low-density amorphous InGaZnO4 (5.24 g/cm³), O atom (bonded to 1 In, 1 Ga and 2 Zn; to 1 In, 1 Ga and 1 Zn without the defect; 3.10 Å from the defect) at interstitial H (charge -1; as H on metal; nearest metals Zn at 1.7 Å, Zn at 1.8 Å, Ga at 3.3 Å, In at 3.5 Å and In at 3.6 Å) by LAK on r²SCAN geometries (remark: such values missed their lab check; a learned potential made the glass; usually not the lowest form at this charge; includes a lasting rearrangement of the glass) -> ¹⁷O quadrupole coupling C_Q (eQV_zz/h) -2.82 MHz